According to vdW-DF-cx, GaCuAuLa (R3m) has a formation energy from the elements of -0.49 eV/atom.
At the SevenNet-0+D3(BJ) (machine-learned potential) level, GaSeI (P21/m) shows a formation energy from the elements of -0.70 eV/atom.
At the DFT-r2SCAN level, Sn₂ZnBeP₂As₂ (P1) shows a mean atomic volume of 22.4 A^3/atom.
At the DFT-r2SCAN level, FeZnSb (P4/nmm) (remark: doubtful: a missing or small moment may come from starting with too little spin, or none) shows a formation energy from the elements of 0.19 eV/atom.
According to DFT-r2SCAN, ZnHgBeS₃ (Imm2) ((100) plane strained biaxially by +1.5%, remaining dimensions unchanged) has a mean NN distance of 2.302 Å, a shortest bond length from Hg to its first coordination sphere of 2.564 Å and a maximum distance from Hg to its first-shell neighbors of 2.565 Å.
According to rev-vdW-DF2, GaZn2Ge (R3m) has a formation energy from the elements of 0.13 eV/atom.
At the GW (G0W0 from HSE06) level, TlKS₃ (Cmc2₁) ([001]–[010] shear strain: +3.38%) shows a calculated energy band gap of 2.26 eV.
According to DFT (LDA), Ga₄AlAs₂Bi₃ (Imm2) (in the unit cell of Ga₄AlAs₂Sb₃) has an electronic density of states near the Fermi level (within about 0.2 eV) of 0.025 states/eV per atom.
According to optB88-vdW+SOC, Ru₂MnHf (P4/mmm) has a total magnetic moment per atom of 0.84 Bohr magnetons per atom.
At the PET-OMAD-S (machine-learned potential) level, Pb3Zn2Te5 (C2/m) (remark: without LO-TO splitting) shows a top zone-centre optical mode of 151 cm^-1.
According to BEEF-vdW, BiLuO₄ (C2/c) has a harmonic mean of the directional hole effective masses of 2.894 m₀.
At the DFT-PBEsol level, HgSb₂Se₂Cl₂ (C2/m) ((001) plane strained biaxially by +2.4%, remaining dimensions unchanged) (remark: doubtful) shows an average electronic part of the relative permittivity of 10.18 and a mean long-wavelength refractive index of 3.190.
At the evGW@r²SCAN level, KRb₄H₅ (R3̄m) shows a calculated min. direct gap of 6.420 eV.
At the DFT-HSE06 level, PdLaCa (I4mm) shows a calculated energy band gap of 0.00 eV.
According to DFT-r2SCAN, V4WRu (Cmmm) has a formation energy from the elements of -0.26 eV/atom.
According to MS-B86bl, GaZnScHf (F4̄3m) has a formation energy from the elements of -0.40 eV/atom.